Simulation summary

formula, symmetry, system, observed, functional, work function [eV]
Ta, P-421m, "(001) surface, ending in 11 Ta over 4 Ta", "Ta (Im-3m): work function = 4.15 eV (single crystal, (001) face)", r²SCAN, 4.31
Cu2SiTe3, Cc, "(021) surface, ending in half a plane of Te over Cu, Te and Si", -, r2SCAN+rVV10, 4.49